Calculated properties

Formula  Space group  Method  Formation energy per atom [eV per atom]
LiPd  #187  DFT-PBE  -0.44